TaN (P-62m), (10-10) surface, 12.0 Å film / AM05 (remark: doubtful: it includes the strain energy of another functional's geometry) / surface energy 3.12 J/m2
ordered Si₀.₅Ge₂.₅N₄ (I4̄, no. 82) / DFT (PBE) / density 5.282 g/cm³ / mean distance to the nearest neighbour 1.821 Å / lattice constant a 6.835 Å / lattice constant c 6.772 Å / mean distance from Si to its 4 nearest neighbours 1.767 Å / mean distance from Ge to its 4 nearest neighbours 1.863 Å
ZrSnSe₂S₂ (P2/m, no. 10) / DFT-LDA (remark: doubtful: it includes the strain energy of another functional's geometry) / formation energy -0.96 eV/atom
CdSiCTe (P3m1, no. 156) / PBE+D3(BJ) / density of states within about 0.4 eV of the Fermi level 0.235 states/eV per atom